Simulation summary

Crystal; Space group; System; Theory; Remark; Defect formation energy [eV]
Ga5AlAs3Sb3; Pm; neutral Al(As) defect (site 2 of 3), 24-atom simulation cell, with respect to the elemental phases; DFT (r2SCAN); doubtful; 2.02
Fr2ZnTe2; C2/c; neutral v(Te) defect, 30-atom simulation cell, with respect to the elemental phases; DFT (LDA); doubtful: it includes the strain energy of another functional's geometry; 2.94